Computed values

crystal  system  functional  remark  isotropic hyperfine coupling constant A_iso of the 75As nucleus with the most spin density, charge state 0 [MHz]
H interstitial in the interfacial region of Al₂O₃ on As-terminated (001) GaAs  1.0 Å into the GaAs from interface 2, the lower As-terminated (001) face of GaAs against Al2O3, bonded to 1 As at charge +1, bonded to 1 As at charge -1  HSE  one site in one model; this method missed its lab check  599.0